DFT results

Task: estimate the r²SCAN result for a random substitutional alloy of TiCrGeC in P63/mmc.
Answer: mean absolute spin magnetic moment within Ti atomic spheres 0.07 μ_B and mean absolute spin magnetic moment within Cr atomic spheres 1.82 μ_B

Q: What does r2SCAN+rVV10 give for a random substitutional alloy of Cd0.25Mn0.75Se in P63mc?
A: The mean absolute spin magnetic moment within Mn atomic spheres is 4.25 μ_B.

Q: What does r²SCAN give for a random substitutional alloy of Sc0.25V0.75N in Fm-3m?
A: The mean absolute spin magnetic moment within V atomic spheres is 1.11 μ_B.

Q: What does r2SCAN+U give for a random substitutional alloy of YV0.5Co0.5O3 in Pnma?
A: The mean absolute spin magnetic moment within Co atomic spheres is 1.35 μ_B and the mean absolute spin magnetic moment within V atomic spheres is 1.15 μ_B.

Task: estimate the r2SCAN+U result for a random substitutional alloy of NiMn0.25Rh0.75F6 in R-3.
Answer: mean absolute spin magnetic moment within Ni atomic spheres 1.75 μ_B, mean absolute spin magnetic moment within Rh atomic spheres 0.59 μ_B, mean absolute spin magnetic moment within Mn atomic spheres 2.57 μ_B and mean absolute spin magnetic moment within F atomic spheres 0.06 μ_B

Task: estimate the r2SCAN+U result for a random substitutional alloy of (Ti0.75In0.25)2O3 in R-3c.
Answer: mean absolute spin magnetic moment within Ti atomic spheres 0.66 μ_B

Task: estimate the r²SCAN result for a random alloy of Ru0.5Ge0.5O2 in P42/mnm.
Answer: mean absolute spin magnetic moment within Ru atomic spheres 0.96 μ_B

Q: What does r²SCAN give for a random alloy of Nb0.75Cr0.25B2 in P6/mmm?
A: The mean absolute spin magnetic moment within Cr atomic spheres is 2.55 μ_B.

Q: What does r²SCAN give for a random alloy of V0.75Mn0.25B2 in P6/mmm?
A: The mean absolute spin magnetic moment within Mn atomic spheres is 2.85 μ_B and the mean absolute spin magnetic moment within V atomic spheres is 0.15 μ_B.

Task: estimate the r2SCAN+U result for a random substitutional alloy of LaTi0.75Y0.25O3 in Pnma.
Answer: mean absolute spin magnetic moment within Ti atomic spheres 0.66 μ_B

Task: estimate the r²SCAN result for a random substitutional alloy of CoNiMnGa in Fm-3m.
Answer: mean absolute spin magnetic moment within Co atomic spheres 1.27 μ_B, mean absolute spin magnetic moment within Ni atomic spheres 0.60 μ_B, mean absolute spin magnetic moment within Mn atomic spheres 3.37 μ_B and mean absolute spin magnetic moment within Ga atomic spheres 0.06 μ_B

Task: estimate the r2SCAN+U result for a random substitutional alloy of GdV0.75Ti0.25O3 in Pnma.
Answer: mean absolute spin magnetic moment within Gd atomic spheres 6.83 μ_B, mean absolute spin magnetic moment within V atomic spheres 1.69 μ_B and mean absolute spin magnetic moment within Ti atomic spheres 0.10 μ_B